DFT results

| compound | space group | case | functional | remark | result |
|---|---|---|---|---|---|
| C₅Si₂TiW₂ | #156 | - | optB88-vdW | - | density of states within about 0.2 eV of the Fermi energy 0.507 states/eV per atom |
| Ir2InGe | P4/mmm | - | PBEsol | - | volume per atom 15 Å³ per atom |
| As₃GeHg₂PSi | #1 | - | PBE0 | - | calculated band-gap energy 0.9 eV |
| HfS₆SnZr | #146 | - | HSE06+D3(BJ) | - | calculated band-gap energy 1.1 eV |
| BrLa₃O₄ | #123 | - | rMS-RPBEl | - | formation energy -3.2 eV per atom |
| Hg3Zn4Se7 | R3 | - | r2SCAN+rVV10 | - | hole effective mass (harmonic mean over directions) 0.152 m_e |
| B₄GaN₄Sb | #44 | - | HSE06 | - | calculated band-gap energy 0.0 eV |
| zircon-type calcium chromate(VI) | - | 10 GPa | PBEsol | without LO-TO splitting | top zone-centre optical mode 994 cm^-1 |
| C₃Si₂Ti | #156 | - | TASK | - | hole effective mass (harmonic mean over directions) 0.779 m_e |
| AlW | #129 | - | PBEsol | - | volume per atom 15 Å³ per atom |
| BaO₆Sc₂Sn | #146 | constrained to the Sc₂PbSnO₆ lattice | PBEsol | without LO-TO splitting | top zone-centre optical mode 691 cm^-1 |
| LiMn3S4F2 | P-3m1 | -1% uniaxial strain along [11-20] | rVV10 | without LO-TO splitting | top zone-centre optical mode 348 cm^-1 |
| Br₂Cl₄Cs₂Zr | #12 | - | HSE06 | - | calculated band-gap energy 4.5 eV |
| FeB-type zirconium monosilicide | - | - | PBEsol | - | electron-phonon interaction constant lambda 0.147; mean free path of electrons at 300 K 16.39 nm |
| Ruddlesden-Popper Fe₂O₆Sr₃ | - | [001]–[110] shear strain: +1.5% | PBEsol | not the ground state; without LO-TO splitting | top zone-centre optical mode 561 cm^-1 |
| BeZn2Se2Te | P3m1 | - | r2SCAN | - | volume per atom 23 Å³ per atom |
| NaO₈W₂Y | #82 | constrained to the NaBiW₂O₈ lattice | PBEsol | without LO-TO splitting | top zone-centre optical mode 896 cm^-1 |
| STeTl | #63 | 4.5 GPa | MACE-MPA-0 (machine-learned potential) | without LO-TO splitting | top zone-centre optical mode 183 cm^-1 |
| C₃MoNbV | #44 | - | PBEsol | - | polycrystalline longitudinal sound velocity 8.865 km/s; transverse sound velocity v_t of the polycrystalline aggregate 5.132 km/s; θ_D from the mean sound velocity 787.1 K |
| Ir₂Li₃Pd | #65 | - | SevenNet-0 (machine-learned potential) | - | wavenumber of the lowest-lying optical phonon at the Brillouin zone centre (negative if imaginary) 31.49 cm^-1 |
| solid hydrogen peroxide (HO) | P41212 | - | HSE06+D3 | - | calculated band-gap energy 7.3 eV |
| L12 titanium trialuminide | #221 | - | optB86b-vdW | - | wavenumber of the lowest-lying optical phonon at the Brillouin zone centre (negative if imaginary) 254.9 cm^-1 |
| CdClI₃Rb₂ | #71 | - | r2SCAN+D3(BJ) | - | formation energy -1.6 eV per atom |
| S₂V₃ | #139 | - | rVV10 | - | formation energy -0.8 eV per atom |